| Compound | Case | Method | r(In–O_leaving) [Å] | abs(ν<sub>imag</sub>) [cm^-1] |
|---|---|---|---|---|
| TS2 for In–O bond cleavage of In(OH)<sub>2</sub>(H<sub>2</sub>O)–OSi(OH)<sub>3</sub> by H<sub>3</sub>PO<sub>4</sub> in water, a cluster model of indium silicate | 3 further explicit waters, etchant at 1 mol/L, a path on which the metal first binds the new group; at this point: 2 H transfers | B3LYP-D4/C-PCM | 2.209 | 662 |